Simulation summary

* rhombohedral lanthanum gallate (11-20) surface (space group R-3c), film thickness 11.2 Å: DFT (PBE) surface energy 0.89 J/m²
* alpha-quartz GeO2 (space group P3121), (0001) surface, 7.5 Å film: WC surface energy 0.89 J/m²
* Fe₂SeTe (11-20) surface (space group P-6m2), film thickness 4.0 Å: PET-OMat-S (machine-learned potential) surface energy 0.08 J/m²
* Cd5S3SeTe (space group R3m), (11-20) surface, 4.2 Å film: DFT (PBE) (remark: doubtful: it includes the strain energy of another functional's geometry) surface energy 0.26 J/m²
* Ba₂Si₃Ge (010) surface (space group Imm2), film thickness 7.1 Å: PET-OMAD-S (machine-learned potential) surface energy 0.73 J/m²
* hexagonal vanadium disilicide (0001) surface, film thickness 6.4 Å: MACE-MPA-0 (machine-learned potential) surface energy 1.87 J/m²
* In₃P₂As (100) surface (space group I-4m2), film thickness 4.2 Å: PBE+D4 (remark: doubtful: it includes the strain energy of another functional's geometry) surface energy 0.65 J/m²
* W₃Ag (111) surface (space group Pm-3m), film thickness 9.2 Å: PET-OMat-S (machine-learned potential) surface energy 2.23 J/m²
* Li2O (space group Fm-3m), (111) surface, 10.6 Å film: DFT (LDA) (remark: doubtful: it includes the strain energy of another functional's geometry) surface energy 0.83 J/m²
* Co₂HfSi₂ (100) surface (space group I4/mmm), film thickness 7.4 Å: DFT (PBEsol) surface energy 2.89 J/m²
* PtCu3 (space group P2/m), (100) surface, 12.6 Å film: DFT (r2SCAN) (remark: doubtful: it includes the strain energy of another functional's geometry) surface energy 2.03 J/m²
* CsRbH₂ (11-20) surface (space group R-3m), film thickness 8.8 Å: PET-OMAD-S+D3(BJ) (machine-learned potential) surface energy 0.37 J/m²
* rock-salt CsCl (space group Fm-3m), (001) surface, 10.3 Å film: DFT (PBE) surface energy 0.09 J/m²
* CdHgTe2 (space group Pmn21), (100) surface, 4.6 Å film: TPSS (remark: doubtful: it includes the strain energy of another functional's geometry) surface energy 0.08 J/m²
* YCu₂ (100) surface (space group Imma), film thickness 6.4 Å: DFT (LDA) (remark: doubtful: it includes the strain energy of another functional's geometry) surface energy 1.60 J/m²
* LuThAl₆ (11-20) surface (space group P-6m2), film thickness 6.3 Å: r2SCAN+D3(BJ)-ATM surface energy 1.60 J/m²
* In₃N₂As (100) surface (space group Imm2), film thickness 5.6 Å: DFT (LDA) (remark: doubtful: it includes the strain energy of another functional's geometry) surface energy 1.07 J/m²
* PtSn₄ (001) surface (space group Ccce), film thickness 13.1 Å: WC (remark: doubtful: it includes the strain energy of another functional's geometry) surface energy 0.85 J/m²
* Tl₃Pb (0001) surface (space group P6₃/mmc), film thickness 8.4 Å: PET-OMAD-S (machine-learned potential) surface energy 0.28 J/m²
* L12 Fe₃Pt (111) surface, film thickness 8.6 Å: EAM (force field) surface energy 2.09 J/m²
* Ti₂IrNiSi₂ (100) surface (space group Pmn2₁), film thickness 7.4 Å: DFT (LDA) (remark: doubtful: it includes the strain energy of another functional's geometry) surface energy 2.81 J/m²
* rock-salt indium phosphide (001) surface, film thickness 10.9 Å: RPBE (remark: doubtful: it includes the strain energy of another functional's geometry) surface energy 0.19 J/m² [experiment: InP (F-43m): surface energy 0.86 J/m² (single crystal, (110) face, indentation bend fracture)]
* InAlNSb (space group P3m1), (11-20) surface, 9.7 Å film: DFT (PBEsol) surface energy 0.20 J/m²
* In₃P₂Sb (010) surface (space group Imm2), film thickness 19.4 Å: PET-OMat-S (machine-learned potential) surface energy 0.56 J/m²
* LiMgAs (100) surface (space group P4/nmm), film thickness 9.8 Å: rev-vdW-DF2 (remark: doubtful: it includes the strain energy of another functional's geometry) surface energy 1.00 J/m²
* Sc₄AlN₅ (010) surface (space group Immm), film thickness 8.9 Å: PET-OMat-S+D3(BJ) (machine-learned potential) surface energy 1.61 J/m²
* In2AlSb2As (space group Imm2), (100) surface, 4.4 Å film: DFT (PBE) (remark: doubtful: it includes the strain energy of another functional's geometry) surface energy 0.33 J/m²
* tungsten digermanide (WGe₂) (space group I4/mmm), (100) surface plane, film thickness 8.3 Å: DFT (PBE) (remark: doubtful: it includes the strain energy of another functional's geometry) surface energy 1.86 J/m²
* AgCuIn₆ (110) surface (space group C2/m), film thickness 11.7 Å: DFT (PBEsol) surface energy 0.45 J/m²
* NiCu₃ (110) surface (space group Pmmm), film thickness 8.2 Å: DFT (PBEsol) surface energy 1.78 J/m²
* PdPtTe₂ (11-20) surface (space group R3m), film thickness 8.0 Å: revPBE (remark: doubtful: it includes the strain energy of another functional's geometry) surface energy 0.43 J/m²
* MnFe₂Co (11-20) surface (space group P3m1), film thickness 3.7 Å: DFT (PBEsol) (remark: doubtful: the cells may differ in a second way, such as a distortion that only some of them made, so their differences needn't come from the stated change) surface energy 3.73 J/m²